[HSE06-D3(BJ)//r2SCAN+rVV10] methylated amorphous SiO2 (a model of SiOCH), with 2.8 Si-CH3 and 1.4 OH per nm², reaction [C4H7O2]* + Ru(tmm)(CO)3 → [C4H7O2]Ru(tmm)(CO)2* + CO (Ru(tmm)(CO)3 = tricarbonyl(trimethylenemethane)ruthenium) at a full inhibitor layer of butanoic acid (bound by nPrCOOH + OH* → C4H7O2* + H2O; 0.7 per nm²), 1.45 nm² cell (remark: not checked against measurements; an unconfirmed saddle; one patch of a glass that a learned potential made; the slab may have a lower form): transition-state energy relative to the separated reactants = 1.37 eV, activation barrier from the adsorbed state = 2.00 eV